Computed values

Li6AsPO8 (Pm) by GGA-PBEsol → static εr 5.7
ZnAl2Se4 (Fd-3m) by GGA-PBEsol → static εr 12.9